Simulation summary

Task: estimate the HSE06 on r²SCAN geometries result for an O atom (bonded to 1 In and 3 Zn; 3.01 Å from the defect) at an O vacancy holding two H (charge +2; as one H on metal and a hydroxyl; the missing O was bonded to 1 In and 2 Zn; nearest metals Zn at 1.9 Å, Zn at 2.0 Å, In at 2.1 Å, In at 3.3 Å and Ga at 3.4 Å) in amorphous indium gallium zinc oxide with an atomic ratio of In:Ga:Zn = 3:1:2 (remark: such values missed their lab check; a learned potential made the glass; the sign means little, as η is near 1).
Answer: ¹⁷O quadrupole coupling C_Q (eQV_zz/h) -2.97 MHz

Task: estimate the LAK on r²SCAN geometries result for an O atom (bonded to 3 Ga; 3.33 Å from the defect) at an O vacancy (charge +2; the missing O was bonded to 3 Ga; nearest metals Ga at 1.6 Å, Ga at 2.1 Å, Ga at 2.2 Å, Ga at 3.1 Å and Ga at 3.3 Å) in amorphous Ga2O3 (remark: such values missed their lab check; a learned potential made the glass; includes a lasting rearrangement of the glass).
Answer: ¹⁷O quadrupole coupling C_Q (eQV_zz/h) 5.76 MHz

Q: What does HSE06 on r²SCAN geometries give for an O atom (bonded to 1 Ga and 2 Zn; 1.52 Å from the defect) at interstitial H (charge +1; as a hydroxyl; nearest metals Ga at 2.2 Å, Ga at 2.4 Å, Zn at 2.5 Å, Zn at 2.7 Å and Zn at 2.9 Å) in amorphous gallium zinc oxide with an atomic Ga:Zn ratio of 1:2 (remark: such values missed their lab check; a learned potential made the glass)?
A: The ¹⁷O quadrupole coupling C_Q (eQV_zz/h) is -4.00 MHz.

Q: What does r²SCAN give for an O atom (bonded to 3 Ga; 3.52 Å from the defect) at an O vacancy holding two H (charge +2; as one H on metal and a hydroxyl; the missing O was bonded to 3 Ga; nearest metals Ga at 1.9 Å, Ga at 1.9 Å, Ga at 3.1 Å, Ga at 3.8 Å and Ga at 3.9 Å) in amorphous indium gallium oxide with an atomic In:Ga ratio of 1:5 (remark: such values missed their lab check; a learned potential made the glass)?
A: The ¹⁷O quadrupole coupling C_Q (eQV_zz/h) is 4.25 MHz and the quadrupole asymmetry parameter η is 0.44.

Q: What does r²SCAN give for an O atom (bonded to 3 Ga; 3.14 Å from the defect) at interstitial H (charge -1; as H on metal; nearest metals Ga at 1.6 Å, Ga at 3.3 Å, Ga at 3.4 Å, Ga at 3.5 Å and Ga at 3.5 Å) in amorphous Ga-Zn oxide (Ga:Zn = 2:1) (remark: such values missed their lab check; a learned potential made the glass; usually not the lowest form at this charge)?
A: The ¹⁷O quadrupole coupling C_Q (eQV_zz/h) is 6.00 MHz and the quadrupole asymmetry parameter η is 0.34.

Q: What does HSE06 on r²SCAN geometries give for an O atom (bonded to 2 In and 2 Ga at 1.89 to 2.32 Å) in amorphous In-Ga oxide (In:Ga = 1:2) (defect-free, quenched sample 6) (remark: such values missed their lab check; a learned potential made the glass)?
A: The ¹⁷O quadrupole coupling C_Q (eQV_zz/h) is -2.97 MHz.

Q: What does r²SCAN give for an O atom (bonded to 2 In and 2 Zn; 3.97 Å from the defect) at interstitial H (charge +1; as a hydroxyl; nearest metals Zn at 2.3 Å, Zn at 2.4 Å, Zn at 2.8 Å, Zn at 2.8 Å and Zn at 2.8 Å) in amorphous indium zinc oxide with an atomic In:Zn ratio of 1:5 (remark: such values missed their lab check; a learned potential made the glass)?
A: The ¹⁷O quadrupole coupling C_Q (eQV_zz/h) is -2.31 MHz and the quadrupole asymmetry parameter η is 0.47.

Task: estimate the HSE06 on r²SCAN geometries result for an O atom (bonded to 3 Ga; 3.87 Å from the defect) at interstitial H (charge -1; as a hydroxyl; nearest metals Ga at 2.3 Å, Zn at 2.5 Å, Zn at 2.8 Å, Ga at 2.9 Å and In at 2.9 Å) in amorphous indium gallium zinc oxide with an atomic ratio of In:Ga:Zn = 2:3:1 (remark: such values missed their lab check; a learned potential made the glass; it may ionize in a larger cell; metals trap two of the electrons, and in HSE06 such forms are almost never as stable as charge +1).
Answer: ¹⁷O quadrupole coupling C_Q (eQV_zz/h) 6.13 MHz

Task: estimate the HSE06 on r²SCAN geometries result for an O atom (bonded to 4 In at 2.10 to 2.40 Å) in amorphous indium zinc oxide with an atomic In:Zn ratio of 5:1 (defect-free quenched configuration #3) (remark: such values missed their lab check; a learned potential made the glass).
Answer: ¹⁷O quadrupole coupling C_Q (eQV_zz/h) -2.47 MHz

Task: estimate the r²SCAN result for an O atom (bonded to 2 In and 1 Ga at 1.84 to 2.15 Å) in amorphous indium gallium zinc oxide with an atomic ratio of In:Ga:Zn = 10:1:1 (defect-free quenched configuration #7) (remark: such values missed their lab check; a learned potential made the glass).
Answer: ¹⁷O quadrupole coupling C_Q (eQV_zz/h) 5.01 MHz and quadrupole asymmetry parameter η 0.59

Q: What does HSE06 on r²SCAN geometries give for an O atom (bonded to 3 In and 1 Zn; 3.07 Å from the defect) at an O vacancy holding one H (charge +1; as H on metal; the missing O was bonded to 2 In and 2 Zn; nearest metals Zn at 1.9 Å, Zn at 1.9 Å, In at 2.1 Å, In at 2.5 Å and Zn at 3.7 Å) in amorphous In-Ga-Zn oxide (In:Ga:Zn = 3:1:1) (remark: such values missed their lab check; a learned potential made the glass)?
A: The ¹⁷O quadrupole coupling C_Q (eQV_zz/h) is 1.05 MHz.

Q: What does LAK on r²SCAN geometries give for an O atom (bonded to 1 In and 3 Zn; 3.19 Å from the defect) at an O vacancy (charge +2; the missing O was bonded to 1 In and 3 Zn; nearest metals Zn at 2.3 Å, Zn at 2.3 Å, Zn at 2.5 Å, In at 2.5 Å and Zn at 3.1 Å) in amorphous indium zinc oxide with an atomic In:Zn ratio of 1:3 (remark: such values missed their lab check; a learned potential made the glass; includes a lasting rearrangement of the glass)?
A: The ¹⁷O quadrupole coupling C_Q (eQV_zz/h) is -3.33 MHz.